First-principles data

rev-vdW-DF2//r2SCAN+rVV10 predicts that the reaction MoOF3* + H2 → MoHOF2* + HF on non-crystalline Si$_{3}$N$_{4}$ with 4.3 NH$_{2}$ and 4.3 NH groups per square nanometre and MoOF$_{3}$ grafted onto N by reaction of MoOF$_{4}$ with a surface N-H group (HF released) (A = 1.16 nm² per cell) (remark: not checked against measurements; an unconfirmed saddle; its edge-sharing tetrahedra may be unusually reactive; one patch of a glass that a learned potential made; the slab has a lower form) has an E$_{a}$ from the adsorbed state of 1.47 eV and a transition-state energy relative to the separated reactants of 1.39 eV.
ωB97M-V//r2SCAN+rVV10 gives the reaction O-H* + Hf(NMe2)4 → O-Hf(NMe2)3* + HNMe2 (Hf(NMe2)4 = tetrakis(dimethylamido)hafnium) at a full inhibitor layer of butyltrihydroxysilane (bound by Si(nBu)(OH)3 + H* → SiC4H11O2* + H2O; 2.8 per nm²) on a-SiO$_{2}$ (4.1 OH/nm²) (A = 1.45 nm² per cell) (remark: not checked against measurements; one patch of a glass that a learned potential made; the slab has a lower form) a reaction energy from the separated reactants to the adsorbed products of -1.48 eV.
HSE06 ΔSCF gives an Al atom (bonded to 5 O at 1.75 to 2.18 Å; 0.1 Å into the amorphous InGaZnO4 from the interface) in a stack of a-Al$_{2}$O$_{3}$ on a-InGaZnO$_{4}$ (remark: atoms' shifts narrowly missed their lab check; one small model of the interface; the frozen core made Al's shifts 12% off in test molecules; the band offset between the layers probably has the wrong sign) an Al 2p binding energy shift relative to the average inside the amorphous Al$_{2}$O$_{3}$ of -0.97 eV.
DFT (PBEsol) gives P$_{Ru}$ in hcp ruthenium (P6$_{3}$/mmc, no. 194) (remark: this method missed its lab check) a formation energy relative to the unstrained crystal at -1.5% hydrostatic volume strain of -50 meV, a formation energy relative to the unstrained crystal at +1.5% hydrostatic volume strain of 43 meV, a ΔE$_{f}$ at -2% biaxial strain in the (001) plane of -149 meV, a ΔE$_{f}$ at +2% biaxial strain in the (001) plane of 34 meV, a ΔE$_{f}$ at -1% strain under uniaxial stress along [100] of -25 meV and a ΔE$_{f}$ at +1% strain under uniaxial stress along [100] of 11 meV.
hybrid DFT (HSE06) predicts that the (H$_{i}$–V$_{O}$) defect complex in monoclinic zirconia (P2$_{1}$/c, no. 14) (charge -2, spin 1/2, on the O site with 4 Zr at a mean 2.21 Å, about C1 symmetry, nucleus: O with 3 Zr at 2.05 to 2.15 Å, 5.19 Å from the atom with the most spin) has a ¹⁷O hyperfine coupling (A$_{xx}$ + A$_{yy}$ + A$_{zz}$)/3 of -8.02 MHz, a ¹⁷O anisotropic HFCC A$_{aniso}$ (A∥ = A$_{iso}$ + 2A_aniso) of -1.01 MHz, a nuclear quadrupole coupling constant of ¹⁷O of -0.92 MHz, a η$_{Q}$ of 0.59, a Voronoi spin population of the atom of 0.009 electrons and a spin-up minus spin-down s occupation in the atom's PAW sphere of 0.001 electrons.
rev-vdW-DF2 predicts that the reaction AlH2(N(CH3)2)* → AlH2* + N(CH3)2* on Al/Sc-terminated Al3Sc(111) (remark: this method missed its lab check) has an E$_{a}$ from the adsorbed reactant of 0.71 eV and an apparent activation energy relative to the gas-phase reactant of -1.33 eV.
DFT (r2SCAN) gives an O atom (bonded to 2 In and 1 Zn; 3.53 Å from the defect) at an O vacancy (charge +2; the missing O was bonded to 1 In, 1 Ga and 1 Zn; nearest metals Ga at 2.1 Å, Zn at 2.1 Å, In at 2.5 Å, Ga at 3.0 Å and Zn at 3.4 Å) in amorphous InGaZnO4 (remark: not checked against measurements; a learned potential made the glass; without the cell's charged background, about 0.2 eV higher per unit of positive charge; with the core hole its sign may differ) a ΔE$_{B}$(O 1s, initial state) with respect to the pristine-film O average of -0.31 eV and an O 1s binding energy shift in the initial-state approximation, relative to the same atom without the defect of 0.34 eV.
DFT (r2SCAN) predicts that silicon (Fd$\bar{3}$m, no. 227) (tensile loading in the [110] direction, uniaxial stress state) has an E (small strain) of 175 GPa.
RPBE//rev-vdW-DF2 predicts that *Al(CH$_{3}$CH(CH$_{2}$)CH$_{3}$)2Cl → *Al(CH$_{3}$CH(CH$_{2}$)CH$_{3}$)2 + *Cl on RhAl(110) (Al/Rh termination) (remark: an adsorbate has partly split) has an E$_{a}$ from the adsorbed reactant of 0.09 eV.
r2SCAN ΔSCF on r2SCAN+rVV10 geometries predicts that an S atom (in SH; bonded to H, and to Zn of the surface; accepting an H bond from O) of reacted H2S (split into SH (on Zn) and H (on O)) on hydroxylated (0001) surface of wurtzite ZnO with 5.6 bridging OH groups per nm² (adsorption density 0.92 nm⁻²) (remark: not checked against measurements; the slab has an unscreened polarization field; other products may be lower) has a S 2p3/2 CLS relative to S coordinated to 2 H in an isolated H$_{2}$S molecule of -4.90 eV, a S 2p3/2 binding-energy shift excluding final-state relaxation, relative to S coordinated to 2 H in gaseous H$_{2}$S of -2.45 eV and an electronic relaxation part of the sulfur 2p3/2 XPS shift, referenced to S attached to 2 H in H$_{2}$S vapour of -2.45 eV.
one-shot HSE06 on r2SCAN+rVV10 orbitals and geometries predicts that a free-standing (001) film of 6 cation layers cut from polar orthorhombic (Pca21) HfO2 (polar axis c, 1×2 cell, with 2 × (OH⁻ added on the positive face and H⁺ added on the negative face), doped with 2 In for Hf and 1 O vacancy per 52 Å² cell, dopants in the outermost cation layer at the polarization's positive face) (remark: the same calculation in r2SCAN+rVV10 missed its lab check; includes a lasting rearrangement of the host) has a segregation energy from the film's middle (negative if favorable) of -0.116 eV per In.
rev-vdW-DF2//r2SCAN+rVV10 gives amorphous HfO$_{2}$ bearing 6.7 OH per nm², with adsorbed MoF$_{6}$ (adsorbed as the whole molecule, 0.84 per square nanometre) (remark: not checked against measurements; partly dissociated, with a bond stretched by over 18%; one small patch, and a learned potential made the glass; a bond of the surface opens) an adsorption energy, negative when adsorption is favourable of -1.69 eV.
transition-state theory on rev-vdW-DF2//r2SCAN+rVV10 gives the etch step *MoOF3 + *F → MoOF4(g) (the Mo is an adatom, and takes F from the terrace) on Mo(110) with 8.0×10¹⁴ F/cm² on its terrace (surface area of 1.12 nm² per cell) (remark: not checked against measurements; a higher saddle may lie on the way; the products lie above the transition state; the reference surface isn't in its lowest form) a log10(k [s⁻¹]) of the activated step at 25 °C of -1.4, a log10(k [s⁻¹]) of the activated step at 250 °C of 4.5 and a log10(k [s⁻¹]) of the activated step at 600 °C of 7.6.
r2SCAN with HSE06 band edges predicts that Mg$_{Si}$ in 3C-silicon carbide (F$\bar{4}$3m, no. 216) (remark: a further charge may be stable) has a highest thermodynamically stable charge state of 0.00 e and a lowest charge state that is stable of -2 e.
DFT (PBEsol) predicts that the clean distorted cubic TaN(100) surface with an adsorbed Sn_5 cluster (before reaction with the surface) (remark: the same calculation in r2SCAN+rVV10 missed its lab check; a soft, vacancy-free slab, unlike the real crystal) has an energy of the heaped or upright form less the flat-lying form of 0.13 eV.
DFT-LDA gives the tetragonal (P42/nmc) phase of ZrO$_{2}$ doped with Y on 6.25% of cation sites, with 1.56% of the O sites vacant for charge compensation (fully relaxed, single Zr$_{30}$Y$_{2}$O$_{63}$ SQS) a shortest pseudocubic lattice parameter of 5.045 Å, an intermediate axis length of the pseudocubic unit cell of 5.053 Å and a longest pseudocubic lattice constant of 5.095 Å.
rev-vdW-DF2 predicts that one Ru atom filling a single Zr vacancy 4.3 Å beneath the Si-terminated (021) facet of ZrSi$_{2}$ (axes c < a < b) has a Δz of Ru from the topmost clean-surface atoms (positive outward) of -4.52 Å, a deviation of the ruthenium atom from the regular lattice position of 0.40 Å, a shortest Ru–Si distance of 2.54 Å, a QTAIM charge of Ru of -0.56 e and a maximum host-atom displacement of 0.24 Å.
transition-state theory on PBE0-D3(BJ) gives the gas-phase reaction Sb(NEtMe)3 + NH3 → Sb(NH2)(NEtMe)2 + HNEtMe (remark: not checked against measurements; the barrier from the reactants' complex may be much higher) a log10 of the reaction frequency per molecule (s⁻¹) in 100 Pa of co-reactant at 200 °C of -5.8, a log10 of the reaction frequency per molecule (s⁻¹) in 100 Pa of co-reactant at 300 °C of -4.4 and a log10 of the reaction frequency per molecule (s⁻¹) in 100 Pa of co-reactant at 400 °C of -3.4.
RPBE//r2SCAN+rVV10 predicts that the reaction NH2* + H* → NH3(g) (recombinative desorption) at two neighbouring top atoms (Ga-NH2 and Ga-H) on otherwise H-terminated GaN(0001) (0.75 ML H coverage, 1.05 nm² surface cell) (remark: r2SCAN+rVV10 missed its lab check on barriers; the surface rearranged as it relaxed) has an E$_{act}$ of 1.40 eV, a ΔE‡_rev (adsorbed products) of 0.50 eV and an overall reaction barrier, maximum energy rise from any state to a subsequent state, including product desorption of 2.05 eV.
rev-vdW-DF2 gives CH$_{3}$OH adsorbed on the Ir (111) facet a shortest O-Ir distance (adsorbate O, surface Ir) of 2.25 Å, a carbon–hydrogen bond length in the adsorbate of 1.10 Å, a carbon–oxygen bond length in the adsorbate of 1.45 Å and an oxygen–hydrogen bond length in the adsorbate of 0.98 Å.
LAK on r2SCAN geometries predicts that an O atom (bonded to 2 In and 2 Zn; 3.13 Å from the defect) at an O vacancy holding two H (charge 0; as two H on metals; the missing O was bonded to 2 In and 2 Zn; nearest metals Zn at 2.0 Å, In at 2.1 Å, In at 2.2 Å, Zn at 2.5 Å and Zn at 3.4 Å) in amorphous multicomponent oxide with In, Ga and Zn cations in a mole ratio of 2:1:1 (remark: such values missed their lab check; a learned potential made the glass; the sign means little, as η is near 1) has a ¹⁷O quadrupole coupling C_Q (eQV_zz/h) of -1.96 MHz.
ωB97M-V//ωB97X-D3(BJ) predicts that the gas-phase dissociation HfCp(NMe2)⁺ (rearranged) → Hf(NMe2) + Cp⁺ (remark: not checked against measurements) has a dissociation energy D_0 of 6.96 eV.
hybrid DFT (HSE06) gives Zn$_{i}$ in boron nitride (F$\bar{4}$3m, no. 216) (atoms exchanged with reservoirs of the pure elements) (remark: a lower state may be missing; the guest may have taken a host atom's site; not converged with the cell's size; not checked against measurements) an E$_{form}$ at the VBM (q = -1) of 19.32 eV and an E$_{form}$ at the VBM (q = -2) of 24.23 eV.
rev-vdW-DF2 predicts that the reaction Ru(Me-amd)2(CO)2* → Ru(Me-amd)(CO)2* + Me-amd* on Ru/Si-terminated CsCl-type RuSi(110) (Me-amd: N,N'-dimethylacetamidinate) (remark: DFT didn't follow the whole path) has a Ru-N separation at the saddle point for the dissociating bond of 2.09 Å, a rigid-slab imaginary frequency at the first-order saddle point, given as a positive number of 49 1/cm, a net atomic Bader charges summed over the adsorbate in the transition state of 0.04 e and an E$_{ZPE}$(TS) − E$_{ZPE}$(IS) of 0.09 eV.
harmonic transition-state theory on rev-vdW-DF2 gives the reaction HCl* → Cl* + H* on Si-terminated tetragonal MoSi2(112) precovered with 8.1 Cl per nm² (in-plane cell area 1.24 nm²) (remark: this method missed its lab check on clean surfaces' barriers; the layer has a lower arrangement that the search missed; the surface itself rearranges; counts from the reactant's rearranged layer; the top may be too high, as its layer is in a higher form than the reactant's; may include a further rebuilding of the surface) a common logarithm of the reaction probability per surface collision from the gas phase at 300 °C, layer blocking not included of -7.9.
r2SCAN+rVV10 predicts that polar Pca2₁ ZrO$_{2}$ with cation-site fractions of 12.5% Y and 12.5% Nb (mechanically free, single SQS configuration Zr$_{24}$Y$_{4}$Nb$_{4}$O$_{64}$, uniform polarization flip, spacer layers turn polar and polar layers turn into spacers) (remark: not checked against measurements) has a ΔE$_{sw}$ (switching barrier) of 23.3 meV per formula unit, an energy offset of the reversed-polarization state from the starting state, without dopant migration of -5.5 meV per formula unit and a P$_{sp}$ (half the switching charge along c) of 52.0 μC/cm2.
ωB97M-V//ωB97X-D3(BJ) predicts that the reactant complex of the gas-phase ligand exchange Si(CH3)3(N(CH3)2) + AlH3 → SiH(CH3)2(N(CH3)2) + AlH2(CH3) (S = 0) (remark: not checked against measurements) has a ΔH_298 with respect to the isolated reactants of -126.2 kJ mol⁻¹.
DFT (PBEsol) gives polar orthorhombic HfO$_{2}$ (space group 29) with cation-site Lu at 18.8% and compensating O vacancies on 4.69% of the O sublattice (fully relaxed, single Hf$_{26}$Lu$_{6}$O$_{61}$ SQS) (remark: not checked against measurements; the polar phase is strongly distorted; a more distorted form of the stress-free polar phase is lower) a lattice parameter a of 5.191 Å, a unit-cell dimension along the b axis of 5.066 Å and a unit-cell parameter c of 5.112 Å.
ωB97M-V//ωB97X-D3(BJ) gives the gas-phase dissociation As(vinyl) → As + C2H3 (remark: not checked against measurements) a bond dissociation energy (BDE) at 0 K of 2.88 eV.
rev-vdW-DF2 gives solid C14H36GeN8 (SMILES CN(C)C(=[N][Ge]([N]=C(N(C)C)N(C)C)([N](C)C)[N](C)C)N(C)C) (molecular solid crystallizing in P21/c, primitive cell containing 4 formula units) (remark: this method missed its lab check on differences between like compounds; this functional's sublimation energies depend on the pseudopotentials) a ΔE$_{sub}$ (static, no vibrations) of 137.2 kJ mol⁻¹, an enthalpy of sublimation at 298 K, estimated as the static sublimation energy minus 2RT of 132.2 kJ mol⁻¹, a cohesive energy of the crystal relative to unrelaxed molecules of 149.0 kJ mol⁻¹ and a monomer relaxation energy E(optimized) − E(crystal geometry) of -11.8 kJ mol⁻¹.
LAK on r2SCAN geometries predicts that an O atom (bonded to 1 In and 2 Ga; 3.21 Å from the defect) at an O vacancy (charge +2; the missing O was bonded to 1 In and 2 Ga; nearest metals Ga at 2.0 Å, In at 2.4 Å, Ga at 2.5 Å, Ga at 3.4 Å and Ga at 3.7 Å) in amorphous In-Ga oxide (In:Ga = 1:5) (remark: such values missed their lab check; a learned potential made the glass; the structure isn't a minimum in HSE06; includes a lasting rearrangement of the glass) has a ¹⁷O quadrupole coupling C_Q (eQV_zz/h) of 3.03 MHz.
ωB97X-D3(BJ) predicts that a ligand-exchange intermediate for RuF5(g) + AlCl3(g) → RuClF4(g) + AlCl2F(g) (quartet, with both the old and the new bonds, off the path) (remark: spin-contaminated) has an Al–F distance (bond formed in the reaction) of 1.78 Å and an Al-F Mayer bond order (bond formed by the reaction) of 0.64.